Within r2SCAN+U, Ga2MnO8W [No. 65] is found to have a 1D u_rms(Mn) at 298 K of 0.056 Å, a 1D u_rms(Ga) at 298 K of 0.072 Å, a 1D u_rms(W) at 298 K of 0.061 Å and a 1D u_rms(O) at 298 K of 0.070 Å.
Ge5La2Ru3 [No. 72] was studied in r2SCAN with spin–orbit coupling (remark: The undoped crystal's own electrons and holes change the coefficient by 10 μV/K or more up to 10²¹ per cm³ at 300 K, up to 10²¹ at 600 K and up to 10²¹ at 900 K, and the second set's often at heavier doping and lower temperature too. Those values hang on the overlap, and on giving electrons and holes the same relaxation time. HSE06 gives these bands no gap), where its ratio of a-axis electrical conductivity to relaxation time at 300 K without doping equals 35 ×10¹⁸ per Ω m s, its ratio of a-axis electrical conductivity to relaxation time at 600 K without doping equals 44 ×10¹⁸ per Ω m s, its ratio of a-axis electrical conductivity to relaxation time at 900 K without doping equals 49 ×10¹⁸ per Ω m s, its ratio of b-axis electrical conductivity to relaxation time at 300 K without doping equals 20 ×10¹⁸ per Ω m s, its ratio of b-axis electrical conductivity to relaxation time at 600 K without doping equals 24 ×10¹⁸ per Ω m s and its ratio of b-axis electrical conductivity to relaxation time at 900 K without doping equals 28 ×10¹⁸ per Ω m s.
AgMnO4P [No. 2] was studied in r2SCAN+U, where its cell volume per atom equals 12.3 Å³/atom.
GaInSe4Zn [No. 82] (absolute temperature 300 K) was studied in r2SCAN+rVV10, where its phonon thermal conductivity (κ_ph) equals 6.3 W/m·K, its isotope-pure lattice thermal conductivity (LTC) equals 6.4 W/m·K, its phonon thermal conductivity κ_ph in grains of size 100 nm equals 3.4 W/m·K, its lattice contribution to the thermal diffusivity equals 4.0 mm²/s, its ρc_v equals 1.56 MJ/(m³ K) and its heat-capacity-weighted phonon–phonon linewidth in per cent of frequency equals 0.80.